Q: What does PBEsol + transition-state theory with r2SCAN vibrations give for the W adatom on WSi2(101) (C11b, Si termination) (unreconstructed, termination with the lowest surface energy) (remark: the same calculation in r2SCAN missed its lab check on pure metals' adatoms; this ideal face wouldn't be stable in equilibrium; may not be converged with the cell's size)?
A: The log10 surface mass diffusivity δD [cm³/s], stoichiometric crystal, [010] direction, 100 °C is -52.0, the log10 surface mass diffusivity δD [cm³/s], stoichiometric crystal, [010] direction, 300 °C is -37.0 and the log10 surface mass diffusivity δD [cm³/s], stoichiometric crystal, [010] direction, 400 °C is -32.9.

Task: estimate the DFT (r2SCAN) result for W diffusion along the Σ13 (510)[001] symmetric tilt grain boundary in bcc Mo (remark: this method missed its lab check).
Answer: energy of substitutional W relative to the lowest-energy W configuration there 0.00 eV, energy of the W_Mo–V_Mo pair relative to the most stable W state there 1.25 eV and excess energy of interstitial or interstitialcy W over the most favorable W state there 1.46 eV

Task: estimate the LAK on r2SCAN geometries result for an O atom (bonded to 2 Ga and 1 Zn at 1.79 to 1.94 Å) in amorphous GaZnO_x (Ga/Zn = 1/1) (no defects, quench #4) (remark: such values missed their lab check; a learned potential made the glass).
Answer: ¹⁷O quadrupolar coupling constant C_Q 5.09 MHz

Q: What does DFT (PBEsol) give for an isolated F adatom on Re(0001) (remark: the same calculation in r2SCAN+rVV10 missed its lab check on barriers)?
A: The surface migration energy by the hopping mechanism, easiest direction is 0.229 eV.